Simulation summary

Within PBE0-D3(BJ)/SMD//B3LYP-D4 with no outer waters, [Ir(H<sub>2</sub>O)<sub>6</sub>]³⁺(aq) + C<sub>6</sub>H<sub>4</sub>N<sub>3</sub>⁻(aq) ⇌ [Ir(C<sub>6</sub>H<sub>5</sub>N<sub>3</sub>)(OH)(H<sub>2</sub>O)<sub>4</sub>]²⁺(aq) + H<sub>2</sub>O (ligand, in any protonation state: benzotriazole) (remark: the same calculation in ωB97M-V/SMD missed its lab check; the method's mean absolute error on like measurements is 10.0 log units) is found to have a log stability constant (log₁₀ K) at 25 °C of 26.5.
A Ga atom (bonded to 4 O; 3.87 Å from the defect) at an O vacancy (charge +2; the missing O was bonded to 4 In; nearest metals In at 2.3 Å, In at 2.3 Å, In at 2.5 Å, In at 2.7 Å and Ga at 3.8 Å) in In-Ga-O in the amorphous phase (In:Ga at. ratio 2:1) was studied in HSE06 on r2SCAN geometries (remark: such values missed their lab check; a learned potential made the glass), where its C_Q(⁷¹Ga) equals -20.3 MHz.
Within r2SCAN+rVV10//rev-vdW-DF2, the reaction Al(CH3CH(CH2)CH3)3Cl* + Co(tmeda)Cl* → Co(CH3CH(CH2)CH3)(tmeda)Cl* + Al(CH3CH(CH2)CH3)2Cl* on Al/Co-terminated CoAl(110) (tmeda: tetramethylethylenediamine) (remark: this method puts whole depositions too far uphill; the energy of spin polarization is rev-vdW-DF2's; a bond is so stretched that an adsorbate may be little more than its pieces; the slab's lower magnetic state isn't used) is found to have an energy change of the surface reaction, each species adsorbed on its own of -0.34 eV.
SiH2(NHtBu)2 adsorbed on Ge(100)-(2×1), with one OH and one H on each dimer, and every OH on the same side of the row (coverage 0.39 × 10¹⁴ cm⁻², molecular state) was studied in r2SCAN+rVV10 (remark: at best metastable, as a reacted form is lower in r2SCAN+rVV10), where its Bader charge on the adsorbate (net, positive for electron loss) equals 0.06 e and its adsorbate-induced shift of the vacuum level equals -0.09 eV.
The reaction O(surface) + H2S(g) → S(surface) + H2O(g) on monoclinic WO<sub>3</sub> with 2.8 S-for-O substitutions per nm² on its originally clean (001) facet (cell area 1.08 nm²) was studied in HSE06//r2SCAN+rVV10 (remark: not checked against measurements), where its coverage-averaged reaction energy, 0 → this coverage equals 0.13 eV and its mean energy change of the reaction on going from 1.8 nm⁻² to this coverage equals 0.14 eV.
Within DD-PBE0 on HSE06 geometries, Li<sub>C</sub> in C (Fd-3m, cubic) (charge +1, spin 1, about C3v symmetry, nucleus: C with 3 C at 1.51 Å and 1 Li at 2.24 Å, 2.78 Å from the atom with the most spin) (remark: may be spin-contaminated) is found to have a carbon-13 contact hyperfine coupling of -28.6 MHz, an anisotropic ¹³C HFC A<sub>aniso</sub> (A∥ = A<sub>iso</sub> + 2A_aniso) of -14.8 MHz and a spin-up minus spin-down electron count in the atom's Voronoi cell of -0.274 electrons.
Within r2SCAN, a single He atom inserted into amorphous Ta<sub>2</sub>N (mean across supercells) (remark: not checked against measurements; a cell of the glass isn't fully settled; the settled glass's own saddles weren't calculated, which makes the barrier unsure; one hop may have a higher saddle; a learned potential made the glass) is found to have a zero-point correction to the activation energy of permeation (from He gas) of 0.09 eV.
A surface Co atom (bonded to 9 Co, and to C of the adsorbate; 0.1 Å above the adsorbate-free surface's top heavy atom) beside intact adsorbed Pt(MeCp)Me3 on bare (0001)-oriented cobalt surface (surface coverage 1.19 nm⁻²) was studied in PBEsol ΔSCF on r2SCAN+rVV10 geometries (remark: its lab check passed, but had no case like this; at best metastable, as a reacted form is lower; about the mean of a spin-split line), where its Co 2p3/2 CLS relative to the substrate component equals -0.14 eV.
Within PBEsol + non-self-consistent spin-orbit coupling on rescaled r2SCAN geometries, a free-standing 0.87 nm diameter [100] nanowire of Ru2Si (Pnma) (24 atoms per repeat, as Ru16Si8, 300 K, current along the wire) (remark: not checked against measurements; partly reconstructed from the ideal cut) is found to have a ballistic conductance G<sub>b</sub> of 2.22 G₀, a Sharvin conductance per unit cross section G<sub>Sh</sub>/A of 0.293 ×10¹⁵ S/m², a (G<sub>bal</sub>/A)/(G<sub>bal</sub>/A)_bulk of 0.597 and a σ/σ<sub>bulk</sub> (same constant τ) of 0.469.
Within PBEsol, B on an interfacial Si site (coincidence interface, Si-terminated NiSi<sub>2</sub>(111) / Ta-terminated WC-type TaN(0001)) (solute coverage 1 atom per 0.88 nm², 7:12 coincidence cell, 10.9° rotation, TaN strained -1% and -1%) (remark: the same calculation in r2SCAN missed its lab check; an idealized interface, with no sites tried inside the TaN; the conductor would break within itself first) is found to have a Δ(2γ_int) per solute atom in the Rice-Wang model, solute on the TaN fracture surface (negative = embrittling) of 0.69 eV.
Within DD-r2SCAN, P<sub>Si</sub>-C<sub>i</sub> in 4H-SiC (lowest-energy configuration for each charge state) (remark: not checked against measurements) is found to have a minimum eigenvalue of the elastic dipole tensor P(q = -1), electron chemical potential at the VBM (positive for a defect that expands the host) of 1.4 eV, an intermediate principal value of the force dipole tensor (elastic dipole, positive for dilation of the crystal) in the -1 charge state, E<sub>F</sub> at the valence band top of 6.8 eV and a largest principal value of the elastic dipole tensor in charge state -1 with the Fermi level at the VBM (positive for lattice expansion) of 36.9 eV.
A Br atom (in AlBr; bonded to Al) of the adsorbed product of the step O-H* + O-AlBr2* → (O)2AlBr* + HBr (earlier: AlBr3 monomer binds at O-H and loses Br as HBr) on hydroxylated α-Al<sub>2</sub>O<sub>3</sub>(0001) surface with 15.3 bridging OH groups per nm² (surface coverage 0.73 nm⁻²) was studied in r2SCAN on r2SCAN+rVV10 geometries (remark: the product may have lower forms), where its ground-state Bader charge of Br equals -0.82 e, its QTAIM charge of Br in the presence of the core hole, including the hole's charge equals 0.04 e and its change in adsorbate Bader electron population from the ground state to the core-hole state (overestimates electron transfer) equals 0.13.